Computed values

Ca2CuO3 [Immm] | DFT-r2SCAN | RMS atomic displacement (O, a axis, 298 K): 0.095 angstrom | u_rms(O) along b at 298 K: 0.076 angstrom | 298 K rms displacement ⟨u_c²⟩^(1/2) of oxygen atoms: 0.073 angstrom
MoSi2-type Ti2Zn | DFT-r2SCAN | highest phonon energy ħω_max: 37 meV
BaSn2O3 [C2] | DFT-r2SCAN (remark: signs depend on the cell's orientation) | Pockels coefficient r22: 3.25 pm/V | Pockels coefficient r41: 3.19 pm/V | Pockels coefficient r12: 3.05 pm/V | Pockels coefficient r61: -2.15 pm/V | Pockels coefficient r32: 2.08 pm/V | Pockels coefficient r63: 1.10 pm/V
FeTi4S8 [C2/m] | DFT-r2SCAN | bulk modulus (K): 59 GPa